## ScRhGe [P6̄2m], ε_[112̄0] = +0.8%, uniaxial
PBEsol results
V/N: 16.1 Å^3/atom

## Mg2MnPN4 [Fmm2]
PBEsol results
unit-cell parameter a: 6.323 Å
b-axis lattice constant: 6.323 Å
unit-cell parameter c: 8.807 Å
density: 3.595 g/cc
mean NN distance: 1.800 Å